First-principles data

hexagonal niobium diboride, biaxially strained by +1% in the (11-20) plane / r²SCAN / resistivity at 300 K: 10.9 μΩ cm [experiment: unstrained NbB2 (P6/mmm): resistivity 32 μΩ cm (300 K)]
W (tungsten), biaxially strained by -1% in the (001) plane / GGA-PBEsol / resistivity at 300 K: 4.9 μΩ cm [experiment: unstrained W (bcc, Im-3m): resistivity 5.6 μΩ cm]